{"compound": "SiH3(NiPr2) adsorbed on α-cristobalite SiO2(101) with 4.9 single silanols per nm²", "system": "coverage 0.61 per nm², intact", "method": "r2SCAN+rVV10", "shortest O-H···N hydrogen bond length, from surface H to acceptor N [Å]": 1.80, "largest change in Si-N bond length on adsorption [Å]": 0.034, "largest change in C-N bond length on adsorption [Å]": 0.025}